| Crystal | System | Theory | Remark | Result |
|---|---|---|---|---|
| clean (110) surface of tungsten | reaction MoCl5 → MoCl4* + Cl* at a full inhibitor layer of iodoethane (bound by EtI → C2H4* + I* + ½ H2; 2.7 per nm²), less one molecule per cell,, 1.48 nm² cell, gas at 10 Pa | transition-state theory on optB88-vdW//r2SCAN+rVV10 | not checked against measurements; an unconfirmed saddle; its electronic state is in doubt; the inhibitors move aside, over an unknown barrier; the product can fall back, so it assumes a further step that takes 1 s; the reference layer relaxed to a lower form; with estimated vibrations | log10 of the net rate per site in s⁻¹ at 250 °C, for this reaction in the absence of competing ones -0.7; log10 of the net rate per site in s⁻¹ at 400 °C, for this reaction in the absence of competing ones -0.4; log10 of the net rate per site in s⁻¹ at 550 °C, for this reaction in the absence of competing ones -0.1 |
| SiO2 (amorphous, dried, strained exposed Si, 1.4 free OH/nm²) | reaction Mo(CO)6 → MoC6O6* (in which the surface's Si-O bond parts), 1.45 nm² cell, gas at 10 Pa | transition-state theory on optB88-vdW//r2SCAN+rVV10 | r2SCAN+rVV10 missed its lab check on sticking probabilities; one patch of a glass that a learned potential made; the product can fall back, so it assumes a further step that takes 1 s; the slab has a lower form; with estimated vibrations | log10 of the net rate per site in s⁻¹ at 150 °C, for this reaction in the absence of competing ones -10.4; log10 of the net rate per site in s⁻¹ at 250 °C, for this reaction in the absence of competing ones -10.9; log10 of the net rate per site in s⁻¹ at 350 °C, for this reaction in the absence of competing ones -11.2; log10 of the net rate per site in s⁻¹ at 450 °C, for this reaction in the absence of competing ones -11.4 |